Computed values

At the DFT (r2SCAN) level, intermetallic Mn2Co in Imma, #74 shows a computed bandgap energy of 0.00 eV.
According to DFT (r2SCAN), the scandium iridium oxide Sc2IrO5 in Cmcm, #63 has an atomic volume of 12.9 Å^3/atom.
At the DFT (r2SCAN) level, Sc2GaO4 in P21/c shows a ρ_calc of 4.34 g/cm3, an energy above the lowest-energy combination of other phases of 81 meV/atom and a cohesive energy per atom of 6.36 eV/atom.
At the r²SCAN+rVV10 level, Bi2RuO5(O2) in P-1 shows an atomic volume of 13.8 Å^3/atom.